Calculated properties

1. Ni4Fe3V [I4/mmm, No. 139]: r²SCAN E_form -0.12 eV per atom